Compound  Space group  System  Method  Remark  Principal ¹¹⁵In hyperfine coupling constant of smallest magnitude [MHz]  ¹¹⁵In A-tensor principal component (middle in magnitude) [MHz]  ¹¹⁵In HFC tensor principal value of greatest magnitude [MHz]
bixbyite In2O3  Ia-3  interstitial N, charge +1, spin 1, about C1 symmetry, nucleus: In with 6 O at 2.07 to 2.25 Å, 2.94 Å from the atom with the most spin  DFT-HSE06  the isotropic part lacks core polarization  18.5  19.1  35.7
indium gallium zinc oxide  #10  Ir_Ga, Ga and Zn ordered in rows, charge +3, spin 1/2, about Cs symmetry, nucleus: In with 6 O at 2.15 to 2.23 Å, 4.87 Å from the atom with the most spin  DFT-HSE06  the isotropic part lacks core polarization  -12.6  -12.6  -13.1